First-principles data

- Ba2ZrTiO6 in Pmm2: GLLB-SC mean electron mass 1.88 electron masses
- CuBr in Fm-3m: GFN1-xTB (tight binding) mean electron mass 0.23 electron masses [expt.: CuBr (F-43m): electron mass 0.28 m_e (from emission band temperature shift, exciton-electron collision emission)]
- In2Ga2AlN5 in Imm2, +2% biaxial strain parallel to (001): DFT (PBE) mean electron mass 0.12 electron masses
- Lu2GaAlO6 in Cm: DFT (PBE) mean electron mass 0.35 electron masses